Q: What does LDA give for Ni₂Te (P-3m1)?
A: The E_form is -0.2 eV atom⁻¹.

Task: estimate the r²SCAN result for Heusler LiNi₂Ge (Fm-3m).
Answer: E_form -0.3 eV atom⁻¹